Computed values

compound	space group	case	method	remark	result
short-circuited Ir(111)/Hf0.5Zr0.5O2(111)/Ir(111) capacitor with the film in the ferroelectric Pca2_1 phase	-	6 cation planes thick, ordered alloy, fcc Ir strained to fit the film, abrupt single-domain model, polarization counted from cubic fluorite, with 1/2 O added for each outermost cation at its top interface, polarized away from the top interface	PBEsol with a finer k-mesh on r2SCAN+rVV10 geometries	not checked against measurements; includes any change in the interface's reconstruction	formation energy of the O-rich interface from the stoichiometric one, referenced to O2 at 0 K without correction -1.28 eV per O added
a single Y adatom on monolayer WSe2	-	-	rev-vdW-DF2	the same calculation in r2SCAN+rVV10 missed its lab check on metal adatoms; a closer site of lower spin may have been missed	E_ad, free-atom reference (negative for exothermic adsorption) -1.613 eV
F-terminated Si(100)-(2×1) (one F per dimer atom)	-	one impact of a neutral 5 eV Cl atom, incident along the normal, aimed at a point 0.1 Å from the highest Si atom, on a line that passes 0.59 Å from F 1.5 Å above the top and 0.10 Å from Si at the top, slab at 0 K, at the moment of the greatest force on the projectile	RPBE on r2SCAN geometries	not checked against measurements; one trajectory, not a mean	E_pot − E_pot(slab at rest, projectile at ∞) 1.99 eV
hydroxylated (101) face of α-cristobalite SiO2 with 4.9 OH nm⁻² present as single silanols	-	band of the symmetric Si-H stretch of SiH2 bonded to Cl and O (one mode per cell) at the reacting site after the step O-SiMe3* + SiH2Cl2 → O-SiH2Cl* + SiMe3Cl (earlier: SiMe3(NMe2) binds at O-H and loses NMe2 as HNMe2), 1.6 nm² cell	PBEsol	such values missed their lab check in r2SCAN+rVV10; the product may have lower forms	ν̃_harm 2187 cm^-1
paraguanajuatite (bismuth selenide)	-	nickel interstitial (Ni_i)	r2SCAN+rVV10	-	shortest Ni–Se bond length, q = +2 2.60 Å; shortest Ni–Se bond length, q = +1 2.33 Å; shortest Ni–Se bond length, q = 0 2.39 Å
GaAs(110) with one OH on each surface Ga atom and one H on each surface As atom	-	F atom (in F5W; bonded to W; F-W 1.85 Å; one of 4 alike) of the adsorbed product of the step O-H* + WF6 → O-WF5* + HF, coverage 0.74 per nm²	HSE06 ΔSCF on r2SCAN+rVV10 geometries	not checked against measurements; the surface is metastable, as it has a lower form; the product may have lower forms; less sure, as electrons probably drifted into a level that the hole pulls down	F 1s core-level shift (CLS) from the line of F bound to W in gas-phase WF6 -2.95 eV
gaseous WF2Cl	-	name: chlorodifluorotungsten	binary-encounter-Bethe (BEB) theory on Hartree-Fock orbitals with an ωB97M-V threshold	not checked against measurements	total electron impact ionisation cross-section at 10 eV 0.0671 Å²
monoclinic gallium oxide	-	zirconium–beryllium complex (ZrGa–BeGa), charge +1, spin 1/2, on the Ga site with 4 O at a mean 1.84 Å and the Ga site with 6 O at a mean 2.00 Å, about C1 symmetry, nucleus: Ga with 6 O at 1.92 to 2.11 Å, 2.11 Å from the atom with the most spin	HSE06	the isotropic part lacks core polarization	⁶⁹Ga isotropic hyperfine coupling -46.0 MHz; dipolar hyperfine coupling T(⁶⁹Ga) (A∥ = A_iso + 2T) -0.81 MHz
hydroxylated monoclinic HfO2(-111), with 2.3 terminal OH and 2.3 bridging OH per nm², after adding 6.1 HF per nm²	-	one impact of a neutral 25 eV Ar atom, incident along the normal, aimed at a point 0.1 Å from the highest Hf atom, on a line that passes 1.56 Å from H 0.9 Å above the top and 1.62 Å from H 0.8 Å above the top, slab at 0 K	RPBE on r2SCAN geometries	not checked against measurements; a longer run might end differently; one trajectory, not a mean	reaction energy for initial slab + free projectile → relaxed slab + outgoing species at rest 3.46 eV
Sc-W co-doped Pbcn HfO2 (6.25 cat.% Sc, 3.12 cat.% W)	-	stress-free, one quasi-random Hf29Sc2WO64 cell	r2SCAN+rVV10	-	effective coordination number (ECN) of O 2.9; average bond length of O 2.070 Å
pristine aluminum (111) substrate	-	O atom (bonded to H and C, and to Al of the surface) of intact adsorbed hexafluoroacetylacetone (enol), coverage 0.91 per nm²	r2SCAN on r2SCAN+rVV10 geometries	-	Bader atomic charge q(O) in the electronic ground state -1.27 e; Bader charge of O with the core hole (hole charge included) -0.85 e; screening electrons gained by the adsorbate with the core hole (Bader count, which overstates charge transfer) 0.49
gallium phosphide	F-43m	recoiling Ga atom, bonded to 4 P, 144-atom cell at 0 K, kicked along [-1 0.15 0.55], 46° from pointing at a bonded neighbour, on a line that passes 1.1 Å from the P atom 4.4 Å ahead, one trajectory after a recoil of 27.1 eV	RPBE on r2SCAN geometries	not checked against measurements	excess potential energy ΔE_pot over the pristine lattice at the trajectory's highest-energy snapshot 17.82 eV